Calculated properties

r²SCAN predicts that Zr substituting for Hf (site 3 of 3) in Hf5TiC6 (space group P4/mmm) (1 in 20) has a density of states N(E) averaged over approximately E_F ± 0.4 eV of 0.130 states/eV per atom.

WC predicts that Li on the Cu site (Li_Cu) in Ni2CuBi4 (space group #11) (1-in-4 replacement) has a density of states N(E) averaged over approximately E_F ± 0.4 eV of 0.408 states/eV per atom.

LDA predicts that LaCoC (space group #14) has a density of states N(E) averaged over approximately E_F ± 0.4 eV of 0.544 states/eV per atom.

optB88-vdW predicts that NbW4AlN6 (space group P3m1) has a density of states N(E) averaged over approximately E_F ± 0.4 eV of 0.621 states/eV per atom.

HSE12 gives the neutral Ta vacancy (V_Ta) (next to 8 Ru, 4 Ta and 2 Ti) in Ti3Ta2NbRu6 (space group #99) (supercell of 24 atoms) a density of states N(E) averaged over approximately E_F ± 0.4 eV of 0.197 states/eV per atom.

rev-vdW-DF2 predicts that a neutral Ru vacancy (7-fold site) in La8Ru3Pt2 (space group P-1) (26-atom cell) has a density of states N(E) averaged over approximately E_F ± 0.4 eV of 0.788 states/eV per atom.

SOGGA gives Zr substituting for Ta (site 1 of 2) in TaRh (space group Pmma) (1 in 12) a density of states N(E) averaged over approximately E_F ± 0.4 eV of 0.851 states/eV per atom.

HSE predicts that a neutral Pd-on-Rh antisite in LaRhPdGa2 (space group P4/nmm) (30-atom cell) has a density of states N(E) averaged over approximately E_F ± 0.4 eV of 0.453 states/eV per atom.

GGA-PBEsol gives the neutral Hf vacancy (V_Hf) (next to 2 B and 3 N) in Hf4BN2 (space group #63) (supercell of 42 atoms) a density of states N(E) averaged over approximately E_F ± 0.4 eV of 0.424 states/eV per atom.

GGA-PBEsol predicts that a neutral In antisite on the Ti site (In_Ti) in Ti3Rh2In3 (space group #189) (supercell of 24 atoms) has a density of states N(E) averaged over approximately E_F ± 0.4 eV of 0.662 states/eV per atom.

GGA-PBEsol predicts that Ni substituting for Ir in TiIrAu (space group C2/m) (1 in 12) has a density of states N(E) averaged over approximately E_F ± 0.4 eV of 0.633 states/eV per atom.

rev-vdW-DF2 predicts that Sc3VRu4 (space group #123) has a density of states N(E) averaged over approximately E_F ± 0.4 eV of 0.620 states/eV per atom.

r²SCAN predicts that Sr2Au2Al (space group Fdd2) has a density of states N(E) averaged over approximately E_F ± 0.4 eV of 0.551 states/eV per atom.

r2SCAN+D3(BJ) gives LaAg2Zn (space group #166) a density of states N(E) averaged over approximately E_F ± 0.4 eV of 0.632 states/eV per atom.

r²SCAN predicts that the neutral Te vacancy (V_Te) (next to 1 Ga and 5 In) in In5Ga3Te8 (space group #139) (supercell of 32 atoms) has a density of states N(E) averaged over approximately E_F ± 0.4 eV of 0.392 states/eV per atom.

r²SCAN gives Tl on the Al site (Tl_Al) in LaGa6Al (space group #123) (1-in-4 replacement) a density of states N(E) averaged over approximately E_F ± 0.4 eV of 0.324 states/eV per atom.